Computed values

Formula  Case  Theory  Remark  Result
interstitial Si near the interface of SiO2 on Si3N4  6.6 Å into the amorphous Si3N4 from interface 2, bonded to 4 N at charge +4, bonded to 1 H + 2 N + 1 Si at charge -2  HSE  one site in one model; the defect moves or rebonds away from this site  M_tot (spin) for charge state +3 1 Bohr magnetons; d(Si–N), shortest bond of the Si atom, q = +3 1.711 Å; IAO charge on the silicon atom (q = +3) 1.19 e; largest atomic Hirshfeld spin population, on Si, charge state +3 0.45 Bohr magnetons
O vacancy with added N near the amorphous SiO₂/amorphous InGaZnO₄ interface (model 2)  0.5 Å deep in a-SiO₂, measured from interface 2  HSE  one site in one model  M_tot (spin) for charge state -1 0.00 Bohr magnetons; d(N–Si), shortest bond of the N atom, q = -1 1.683 Å; IAO charge on the nitrogen atom (q = -1) -1.56 e
Co_ad on free-standing ML 2H-WS₂  -  HSE  the spin is unsure; such sites, shapes and spins missed their lab check  total magnetic moment (spin only) in charge state 0 3 Bohr magnetons
O_Se in free-standing monolayer 2H-WSe₂ under 2% biaxial compressive strain  -  HSE  such sites, shapes and spins missed their lab check  total magnetic moment (spin only) in charge state 0 0.0 Bohr magnetons; d_min(O–W) in charge state 0 2.04 Å; atomic charge of O by Bader partitioning, total charge 0 -1.16 e
substitutional N₂ on the Te site in a freestanding 2H-MoTe₂ monolayer  -  HSE  may be a broken-symmetry spin state; such sites, shapes and spins missed their lab check  total magnetic moment (spin only) in charge state -1 1 Bohr magnetons
Ir on Pt's site beside a vacancy of S in free-standing monolayer 1T-PtS2  -  HSE  such sites, shapes and spins missed their lab check  total magnetic moment (spin only) in charge state -1 0.0 Bohr magnetons; d_min(Ir–S) in charge state -1 2.29 Å; atomic charge of Ir by Bader partitioning, total charge -1 0.52 e; total magnetic moment (spin only) in charge state -2 1 Bohr magnetons; d_min(Ir–S) in charge state -2 2.27 Å; atomic charge of Ir by Bader partitioning, total charge -2 0.53 e
near-interface V_O, a-Al₂O₃ on bixbyite In₂O₃(001)  site in the amorphous Al₂O₃ film, 5.2 Å off interface 1, CN = 3 (Al)  HSE  one site in one model  M_tot (spin) for charge state +2 0.00 Bohr magnetons; closest Al–Al distance across the vacancy at charge +2 3.85 Å
regular Sn-Al bond with added H near the interface of amorphous Al2O3 on SnO(001)  0.7 angstroms inside the SnO from interface 1  HSE06+D3(BJ)  one site in one model; the passivant doesn't stay bonded at the defect; the defect moves or rebonds away from this site  M_tot (spin) for charge state -1 0.00 Bohr magnetons; d(H–Sn), shortest bond of the H atom, q = -1 1.848 Å; IAO charge on the hydrogen atom (q = -1) -0.24 e
a Si dangling bond (backed by three O) with added H near the interface of SiO2 on Si(001) (model 3)  3.6 Å into the amorphous SiO2 from interface 2  HSE  one site in one model  M_tot (spin) for charge state 0 0.00 Bohr magnetons
H interstitial near the Si₃N₄–Si(001) interface  2.1 Å into Si from interface 1, 1 Si bonds at q = +1, 1 Si bonds at q = -1  HSE  one site in one model  M_tot (spin) for charge state -1 0.00 Bohr magnetons; d(H–Si), shortest bond of the H atom, q = -1 1.486 Å; IAO charge on the hydrogen atom (q = -1) -0.06 e
freestanding InSe monolayer with one Se atom replaced by CH  -  HSE  such sites, shapes and spins missed their lab check  total magnetic moment (spin only) in charge state +1 0.0 Bohr magnetons; total magnetic moment (spin only) in charge state 0 1 Bohr magnetons; total magnetic moment (spin only) in charge state -1 0.0 Bohr magnetons
C dangling bond back-bonded to three Si atoms near the Al₂O₃/4H-SiC(0001) interface  distance from interface 2 1.1 Å, within 4H-SiC, (000-1) C-face in contact with Al₂O₃  HSE  one site in one model  M_tot (spin) for charge state -1 0.00 Bohr magnetons; d(C–Si), shortest bond of the C atom, q = -1 1.824 Å; IAO charge on the carbon atom (q = -1) -1.11 e
As on Ga's site near the interface of Al2O3 on As-terminated In0.5Ga0.5As(001)  8.4 Å into the In0.5Ga0.5As from interface 2, the lower As-terminated (001) face of In0.5Ga0.5As against Al2O3, at a site bonded to 4 As  HSE  one site in one model  M_tot (spin) for charge state 0 0.00 Bohr magnetons; distance from the As atom to its nearest bonded neighbour, As, charge state 0 2.558 Å; IAO charge on the arsenic atom (q = 0) 0.21 e
In_Ga defect in a free-standing GaSe monolayer  -  HSE  such sites, shapes and spins missed their lab check  total magnetic moment (spin only) in charge state 0 0.0 Bohr magnetons; d_min(In–Ga) in charge state 0 2.60 Å; atomic charge of In by Bader partitioning, total charge 0 0.80 e; total magnetic moment (spin only) in charge state -1 1 Bohr magnetons; d_min(In–Ga) in charge state -1 2.61 Å; atomic charge of In by Bader partitioning, total charge -1 0.67 e
V_Zr center (V = vanadium) in free-standing monolayer ZrS₂ (1T polytype)  -  HSE  such sites, shapes and spins missed their lab check  total magnetic moment (spin only) in charge state -2 3 Bohr magnetons; d_min(V–S) in charge state -2 2.57 Å; atomic charge of V by Bader partitioning, total charge -2 1.35 e
H_i near the a-Al₂O₃/a-In₃GaZn₂O₈ interface  depth of 3.2 Å in amorphous Al₂O₃ from interface 1, 1 O neighbor(s) in charge state +1, 3 Al neighbor(s) in charge state -1  HSE  one site in one model  M_tot (spin) for charge state +1 0.00 Bohr magnetons; d(H–O), shortest bond of the H atom, q = +1 0.970 Å; IAO charge on the hydrogen atom (q = +1) 0.41 e
an O vacancy with added 2 F near the interface of amorphous HfO2 on amorphous In2O3  6.5 Å into the amorphous In2O3 from interface 1  HSE  one site in one model  M_tot (spin) for charge state +1 1 Bohr magnetons; largest atomic Hirshfeld spin population, on O, charge state +1 0.61 Bohr magnetons
V_Te + V_Te (adjacent, same plane) in freestanding 1L GaTe  -  HSE  such sites, shapes and spins missed their lab check  total magnetic moment (spin only) in charge state +2 0.0 Bohr magnetons; total magnetic moment (spin only) in charge state +1 1 Bohr magnetons; total magnetic moment (spin only) in charge state 0 0.0 Bohr magnetons; total magnetic moment (spin only) in charge state -1 1 Bohr magnetons; total magnetic moment (spin only) in charge state -2 0.0 Bohr magnetons
an O vacancy with 2 N in place of 2 O beside it near the interface of amorphous HfO2 on amorphous InGa3Zn2O8  0.7 Å into the amorphous InGa3Zn2O8 from interface 1  HSE  one site in one model; the defect moves or rebonds away from this site  M_tot (spin) for charge state 0 0.00 Bohr magnetons
trivalent germanium center (three Ge-Ge back bonds) plus added fluorine near the (001) Ge/Al₂O₃ boundary  depth 0.5 Å in the Ge, lower (001) face against Al₂O₃, interface 2  HSE  one site in one model; the defect moves or rebonds away from this site  M_tot (spin) for charge state 0 0.00 Bohr magnetons; d(F–Ge), shortest bond of the F atom, q = 0 1.767 Å; IAO charge on the fluorine atom (q = 0) -0.50 e
defect complex of N_O and F near the interface of amorphous Al₂O₃ on amorphous InGaZnO₄  0.2 Å deep in a-InGaZnO₄, measured from interface 1  HSE  one site in one model  M_tot (spin) for charge state -2 0.00 Bohr magnetons
V_N near the interface of coherently strained Al₀.₂₅Ga₀.₇₅N on GaN(0001)  interface 1: Ga-polar GaN(0001) in contact with Al₀.₂₅Ga₀.₇₅N, site 3.5 Å into Al₀.₂₅Ga₀.₇₅N with 1 Al and 3 Ga neighbours  HSE  one site in one model  M_tot (spin) for charge state -1 0.00 Bohr magnetons; closest Ga–Ga distance across the vacancy at charge -1 2.66 Å
N_Se + V_Se (same atomic plane) in a free-standing 2H-MoSe₂ ML  -  HSE  may be a broken-symmetry spin state; such sites, shapes and spins missed their lab check  total magnetic moment (spin only) in charge state -2 1 Bohr magnetons
interstitial hydrogen close to the interface of o-Hf₀.₅Zr₀.₅O₂(100) with amorphous SiO₂  depth of 0.9 Å in amorphous SiO₂ from interface 1, 1 O neighbor(s) in charge state +1, 1 Si neighbor(s) in charge state -1  HSE  one site in one model  M_tot (spin) for charge state -1 0.00 Bohr magnetons; d(H–Si), shortest bond of the H atom, q = -1 1.479 Å; IAO charge on the hydrogen atom (q = -1) -0.17 e